First-principles data

Calculations on C31H19N3 (Cc) with HSE06+D3(BJ) yield an average electron effective mass of 5.58 mₑ.

Calculations on NaCuBi2O2Se2 (P-4m2) with r2SCAN meta-GGA yield an average electron effective mass of 0.31 mₑ.

With r2SCAN meta-GGA, we obtain for CrO (chromium monoxide) (P4_2/mmc) (-2.4% equibiaxial strain in (001)) an average electron effective mass of 0.86 mₑ.

Calculations on β-cesium lead tribromide with HSE06 hybrid DFT yield an average electron effective mass of 0.24 mₑ.

Calculations on C8H7BrSe2 (P-1) with DFT-LDA yield an average electron effective mass of 2.59 mₑ.

Calculations on Li2CrBr5 (Cm) with DFT (PBEsol) (remark: doubtful) yield an average electron effective mass of 0.87 mₑ.

Calculations on Mg2Cd8S6TeSe3 (Pm) (external pressure of 6 GPa) with GLLB-SC yield an average electron effective mass of 0.18 mₑ.

Calculations on Na2CdGeS4 (I-42m) with DFT (PBEsol) yield an average electron effective mass of 0.25 mₑ.

With r2SCAN meta-GGA, we obtain for Ca5MgTe5S (Cm) (remark: doubtful) an average electron effective mass of 0.39 mₑ.

Calculations on CsKIn2F6 (R3) (+2.4% (10-10) biaxial strain, out-of-plane dimension fixed) with DFT-LDA (remark: doubtful) yield an average electron effective mass of 0.69 mₑ.

With DFT (PBEsol), we obtain for Pb5CdSeTe5 (P3m1) (lattice parameters set to Pb5ZnSeTe5 values) an average electron effective mass of 0.16 mₑ.

Calculations on GeP (germanium monophosphide) (Cmc2_1) (lattice parameters set to SiP values) with rev-vdW-DF2 yield an average electron effective mass of 0.35 mₑ.

Calculations on wurtzite-kesterite Ag2ZnSiS4 (uniaxial [001] strain of +0.5%) with DFT (PBEsol) yield an average electron effective mass of 0.19 mₑ.

Calculations on CsSbF4 (cesium tetrafluoroantimonate) (C2) with r2SCAN meta-GGA yield an average electron effective mass of 1.29 mₑ.

Calculations on hexagonal Al4SiC4 (external pressure of 4.5 GPa) with r2SCAN meta-GGA yield an average electron effective mass of 0.33 mₑ.

With MS2, we obtain for SrRhO6Br (P312) (remark: doubtful) an average electron effective mass of 1.75 mₑ.

Calculations on C8H12 (C2/c) with HISS (remark: doubtful) yield an average electron effective mass of 1.61 mₑ.

Calculations on YInMn2O7 (Imma) with HSE06 hybrid DFT yield an average electron effective mass of 1.10 mₑ.

Calculations on W2MoSe4Te2 (P3m1) with SCAN (remark: doubtful) yield an average electron effective mass of 0.48 mₑ.

Calculations on C2N2S (Cmce) (on the lattice of C2N2Se) with rVV10 yield an average electron effective mass of 1.48 mₑ.

Calculations on Ag2GeS3 (Cc) (+3% equibiaxial strain in (001)) with r2SCAN meta-GGA yield an average electron effective mass of 0.17 mₑ.

With GLLB-SC, we obtain for Pb3Sb2O8 (C2/m) an average electron effective mass of 0.48 mₑ.

With HSE06 hybrid DFT, we obtain for monoclinic aluminium niobate (C2/m) (+4.5% shear deformation between [100] and [010]) (remark: doubtful) an average electron effective mass of 1.30 mₑ.

With r2SCAN meta-GGA, we obtain for ScTaN2O (Fmmm) an average electron effective mass of 0.94 mₑ.